First-principles data

r²SCAN predicts that NbTa₂Sc₃C₆ (No. 12) has a bulk modulus of 241 GPa.

r²SCAN predicts that EuCrO₅H (No. 14) has a bulk modulus of 53 GPa.

r²SCAN gives Pt₃RhCa₂Ge₄ (No. 115) a bulk modulus of 126 GPa.

r²SCAN predicts that Sc₂BaSi₃O₁₀ (No. 11) has a bulk modulus of 118 GPa.